* Cd$_{2}$Pd$_{5}$Cu in I4/mmm, keeping the AgPd$_{5}$Cd$_{2}$ lattice: r2SCAN meta-GGA nearest-neighbor distance averaged over all atoms 2.803 angstrom, average distance from the Cu site to its 12 nearest neighbors 2.851 angstrom
* AlB2-type MoB$_{2}$, under uniaxial strain of +1% in the [1$\bar{1}$00] direction, other dimensions fixed: r2SCAN meta-GGA nearest-neighbor distance averaged over all atoms 1.968 angstrom, shortest B–X distance (X in the first shell) 1.747 angstrom, maximum first-shell B–neighbour separation r$_{max}$ 1.757 angstrom
* AuCuV$_{10}$ in C2/m, sheared by +3% between the [010] and [100] axes: r2SCAN meta-GGA nearest-neighbor distance averaged over all atoms 2.484 angstrom, shortest Au–X distance (X in the first shell) 2.616 angstrom, maximum first-shell Au–neighbour separation r$_{max}$ 3.032 angstrom
* WIrO$_{4}$ in I4$_{1}$md, under uniaxial strain of +1.6% in the [100] direction, other dimensions fixed: r2SCAN meta-GGA nearest-neighbor distance averaged over all atoms 1.972 angstrom, shortest Ir–X distance (X in the first shell) 2.020 angstrom, maximum first-shell Ir–neighbour separation r$_{max}$ 2.094 angstrom
* Cd3PtGa3Ge2 in P-62m, on the lattice of Mg3PtGa3Ge2: r2SCAN meta-GGA nearest-neighbor distance averaged over all atoms 2.636 angstrom, average distance from the Cd site to its 11 nearest neighbors 2.983 angstrom
* Sr$_{6}$CTeCl$_{6}$ in P4/mmm, keeping the Ca$_{6}$CTeCl$_{6}$ lattice: r2SCAN meta-GGA nearest-neighbor distance averaged over all atoms 2.749 angstrom, mean radius of the first coordination shell around the strontium site 2.825 angstrom
* RhMn$_{2}$Se$_{4}$ in C2/m, 120° spiral magnetic order: DFT (PBEsol) nearest-neighbor distance averaged over all atoms 2.457 angstrom
* Nb$_{3}$HfN$_{2}$ in P4mm, keeping the HfW$_{3}$N$_{2}$ lattice: r2SCAN meta-GGA nearest-neighbor distance averaged over all atoms 2.181 angstrom, mean radius of the first coordination shell around the niobium site 2.201 angstrom
* SnMo3SSe7 in Pm, on the lattice of VMo3SSe7: r2SCAN+D3(BJ) nearest-neighbor distance averaged over all atoms 2.500 angstrom, average distance from the Sn site to its 6 nearest neighbors 2.643 angstrom
* Mg$_{3}$P$_{2}$O$_{8}$ in Cmce, keeping the Mg$_{3}$V$_{2}$O$_{8}$ lattice: r2SCAN meta-GGA nearest-neighbor distance averaged over all atoms 1.681 angstrom, average distance from the P site to its 4 nearest neighbors 1.567 angstrom
* Mg4VO5 in I4/m, spins up-up-down: DFT (PBEsol) nearest-neighbor distance averaged over all atoms 2.093 angstrom
* MnP-type VS, under uniaxial strain of +1.6% in the [100] direction, other dimensions fixed: r2SCAN meta-GGA nearest-neighbor distance averaged over all atoms 2.336 angstrom, shortest V–X distance (X in the first shell) 2.336 angstrom, maximum first-shell V–neighbour separation r$_{max}$ 2.541 angstrom